GGA-PBEsol predicts that the band of the Hf-O stretch of OH bonded to Hf (mixed with the bend of OH bonded to Hf; the higher in wavenumber of 2 such; one mode per cell) at the reacting site before the step Hf-O-H* + ZrCl4 → Hf-O-ZrCl3* + HCl (earlier: HfCl4 binds at O-H and loses Cl as HCl, then H2O replaces the grafted group's Cl with OH, releasing HCl (three times)) on low-cristobalite SiO2(101) (single-silanol coverage: 4.9 nm⁻²) (cell area 1.6 nm²) (remark: such values missed their lab check in r2SCAN+rVV10; less sure, as it couples to atoms that were held) has a harmonic wavenumber of 618 1/cm.